Computed values

We ran rMS-RPBEl on Mg3Ca (Pm-3m) and found that its calculated band gap is 0.00 eV.
We ran Tersoff (force field) on ZnO (P63mc) (+1% biaxial strain in the (11-20) plane) and found that its energy relative to the unstrained cell is 1.794 meV/atom and its mean in-plane stress, positive in tension is 2.557 GPa.
We ran r2SCAN-L on GeSiC (P3m1) (at 1.5 GPa) and found that its volume is 14.0 Å³ per atom.
When TaW (Pmm2) is calculated with HISS, the calculated band gap is 0.00 eV.
When wurtz-kesterite Cu2ZnSiS4 (-2% axial strain in the [100] direction) is calculated with r²SCAN, the longest distance from Zn to its first shell of neighbours is 2.338 Å and the mean transverse strain is 0.516 %.
We ran TPSS on Ca3BeN2O (P4/mmm, #123) (keeping the Sr3BeN2O lattice) and found that its calculated band gap is 0.82 eV.
When MgSnO3 (P21/m) (+1.5% biaxial strain in the (001) plane) is calculated with HSE06+D3(BJ), the calculated smallest direct gap is 3.514 eV, the energy relative to the unstrained cell is 2.727 meV/atom and the mean in-plane stress, positive in tension is 2.162 GPa.
When Sr2Li2SSeF2 (P4mm, #99) is calculated with r²SCAN, the volume is 18.3 Å³ per atom.